Calculated properties

interstitial O near the a-Hf0.5Zr0.5O2/a-SiO2 interface, 4.0 Å from interface 1 inside amorphous Hf0.5Zr0.5O2, coordinated by 3 Hf + 1 O in the +2 charge state and by 1 Hf + 1 Si in the -2 state
functional: TASK
remark: one site in one model; a metastable level in HSE06; the glass itself may hold the carrier; includes a wider rearrangement of the stack; not converged with the cell's size; its depth differs with its charge; the same calculation in HSE06 missed its lab check
E_t − E_v (-1/-2), a-Hf0.5Zr0.5O2: 0.60 eV